Computed values

crystal & space group & case & method & remark & result & experiment \\
\hline
monoclinic TiNb₃O₈ (titanium niobium oxide) & P2/m & - & rVV10 & - & density of states within about 0.4 eV of the Fermi level 0.516 states/eV per atom & - \\
WMoP2I2 & Pmc21 & at 2 GPa & rev-vdW-DF2 & - & density of states within about 0.4 eV of the Fermi level 0.583 states/eV per atom & - \\
orthorhombic WV₃O₈ (tungsten vanadium oxide) & Pmmm & - & rSCAN & - & density of states within about 0.4 eV of the Fermi level 0.401 states/eV per atom; spin polarisation near the Fermi level 86.37 %; largest spin moment on one atom 1.629 μB & - \\
orthorhombic WMo₂VS₈ (tungsten molybdenum vanadium sulfide) & Imm2 & strained +2.25% in shear between [001] and [010] & r2SCAN+D3(BJ) & - & density of states within about 0.4 eV of the Fermi level 0.216 states/eV per atom; energy relative to the unstrained cell 0.414 meV/atom; shear stress 0.327 GPa & - \\
trigonal C₃MoSi₂ & P3m1 & - & DFT-LDA & doubtful: the average over energy may be far from the value at the Fermi level itself, and can even change the other way & density of states within about 0.4 eV of the Fermi level 0.357 states/eV per atom & - \\
cubic Hf₄Co₇Ge₆ (hafnium cobalt germanide) & Im3̄m & (110) biaxial strain, ε = +2.4% & r²SCAN & doubtful: the average over energy may be far from the value at the Fermi level itself, and can even change the other way & density of states within about 0.4 eV of the Fermi level 0.418 states/eV per atom & - \\
CoPtCu & P3m1 & - & optB88-vdW & not the ground state & density of states within about 0.4 eV of the Fermi level 1.077 states/eV per atom; largest spin moment on one atom 1.751 μB & - \\
trigonal CN₂VW₂ & P3m1 & under 2 GPa pressure & SCAN & - & density of states within about 0.4 eV of the Fermi level 0.525 states/eV per atom & - \\
CrMo3N2 & C2/m & - & DFT-LDA & - & density of states within about 0.4 eV of the Fermi level 0.662 states/eV per atom & - \\
Co3NiSi8 & R-3m & -3% uniaxial strain along [1-100] & DFT-LDA & - & density of states within about 0.4 eV of the Fermi level 0.256 states/eV per atom; energy relative to the unstrained cell 7.870 meV/atom; uniaxial stress, positive in tension -6.931 GPa & - \\
trigonal intermetallic RhCo & P3m1 & - & DFT-LDA & - & density of states within about 0.4 eV of the Fermi level 1.370 states/eV per atom; spin polarisation near the Fermi level 0.71 %; largest spin moment on one atom 1.683 μB & - \\
trigonal intermetallic AuIn & P3m1 & - & PBE+D3 & - & density of states within about 0.4 eV of the Fermi level 0.343 states/eV per atom & - \\
orthorhombic GeNb₂Si₇Ti₆ & Pmmm & - & LAK & - & density of states within about 0.4 eV of the Fermi level 0.534 states/eV per atom & - \\
IrCu3Al8 & C2 & - & GGA-PBE & - & density of states within about 0.4 eV of the Fermi level 0.352 states/eV per atom & - \\
cubic Co₄N (cobalt nitride) & Pm3̄m & spin-restricted & GGA-PBEsol & - & density of states within about 0.4 eV of the Fermi level 2.203 states/eV per atom & - \\
orthorhombic TiTa₂C₃ (titanium tantalum carbide) & Cmcm & - & GGA-PBEsol & doubtful & density of states within about 0.4 eV of the Fermi level 0.305 states/eV per atom & - \\
orthorhombic BaO₂SV & Pmm2 & spin-restricted & r2SCAN+rVV10 & doubtful & density of states within about 0.4 eV of the Fermi level 0.578 states/eV per atom & - \\
HfNiSi2 & Pmm2 & at 20 GPa & GGA-PBE & - & density of states within about 0.4 eV of the Fermi level 0.385 states/eV per atom & - \\
orthorhombic intermetallic FeSn₂ & Fmmm & [001] axis strained uniaxially by -2% & GGA-PBEsol & - & density of states within about 0.4 eV of the Fermi level 0.559 states/eV per atom; largest spin moment on one atom 1.607 μB; energy relative to the unstrained cell 4.602 meV/atom; uniaxial stress, positive in tension -4.048 GPa & unstrained FeSn2 (tetragonal, I4/mcm): ordered moment = 1.6 μB (for Fe, neutron diffraction) \\
trigonal Au₈S₃Se₄Te & P3m1 & - & r2SCAN+D3(BJ) & doubtful & density of states within about 0.4 eV of the Fermi level 0.354 states/eV per atom & - \\
ZrTi7Si8 & Amm2 & -2.4% biaxial strain in the (100) plane & GGA-PBEsol & - & density of states within about 0.4 eV of the Fermi level 0.593 states/eV per atom; energy relative to the unstrained cell 10.77 meV/atom; mean in-plane stress, positive in tension -4.772 GPa & - \\
orthorhombic intermetallic Ru₂NiAl₃ & Pmmm & - & r2SCAN+rVV10 & - & density of states within about 0.4 eV of the Fermi level 0.316 states/eV per atom & - \\
orthorhombic CoGe₂ (cobalt germanide) & Cmce & (001) biaxial strain, ε = +1% & GGA-PBE & - & density of states within about 0.4 eV of the Fermi level 0.417 states/eV per atom & - \\
trigonal CsBiRe₂O₈ (cesium bismuth rhenium oxide) & P3̄m1 & (0001) biaxial strain, ε = -3% & DFT-LDA & - & density of states within about 0.4 eV of the Fermi level 0.401 states/eV per atom & - \\
Ti3VO8 & Cmmm & +2.4% biaxial strain in the (001) plane, other dimensions held & TPSS & doubtful & density of states within about 0.4 eV of the Fermi level 0.261 states/eV per atom; spin polarisation near the Fermi level 92.55 % & - \\
NbPt2Ta3 & Pmc21 & - & DFT-LDA & - & density of states within about 0.4 eV of the Fermi level 0.720 states/eV per atom & - \\
trigonal Nb₄RuAlC₂ (niobium ruthenium aluminum carbide) & P3̄m1 & strained +4.5% in shear between [0001] and [112̄0] & DFT-LDA & - & density of states within about 0.4 eV of the Fermi level 0.477 states/eV per atom; energy relative to the unstrained cell 7.895 meV/atom; shear stress 4.036 GPa & - \\
TaNb4VN6 & P4/mmm & at 10 GPa & GGA-PBEsol & - & density of states within about 0.4 eV of the Fermi level 0.501 states/eV per atom; spin polarisation near the Fermi level 4.47 %; largest spin moment on one atom 0.615 μB & - \\
tetragonal intermetallic CrAu₄ & I4/m & spin-restricted & GGA-PBE & doubtful & density of states within about 0.4 eV of the Fermi level 1.486 states/eV per atom & - \\
Ru6Ir & P-3m1 & - & r²SCAN & - & density of states within about 0.4 eV of the Fermi level 0.816 states/eV per atom & - \\
hexagonal HfZrMn₂Si₂ (hafnium zirconium manganese silicide) & P6̄2m & - & GGA-PBE & - & density of states within about 0.4 eV of the Fermi level 0.803 states/eV per atom; spin polarisation near the Fermi level -26.61 %; largest spin moment on one atom 1.947 μB & - \\
Co3Ni2Si10 & C2/m & - & SCAN & - & density of states within about 0.4 eV of the Fermi level 0.205 states/eV per atom & - \\